First-principles data

HSE06 run on LaGa3 (P63/mmc), Si substituting for Ga, 1 in 18 finished: DOS near EF (about ±0.4 eV) = 0.229 states/eV per atom